clean W(110) compared with amorphous SiO₂ with an OH density of 4.1 nm⁻², initial uptake of methoxo(methyl)bis(methylcyclopentadienyl)hafnium after the inhibitor butanal (100 Pa; a layer with a one-molecule gap in each cell wherever it stays), precursor pressure at the surface 10 Pa by transition-state theory on r2SCAN+rVV10 (no better than guessing on published processes) (remark: this method missed its lab check on sticking probabilities; first steps on ideal surfaces, not a film's selectivity; one patch of a glass that a learned potential made; the reference surface relaxed to a lower form; the slab has a lower form; this approach missed its lab check on selectivity; uptake on W(110) may be too high) → log10 of the ratio of the uptake rate on W(110) to that on SiO₂ at 150 °C -7.0, log10 of the ratio of the uptake rate on W(110) to that on SiO₂ at 250 °C -6.5, log10 of the ratio of the uptake rate on W(110) to that on SiO₂ at 350 °C -5.5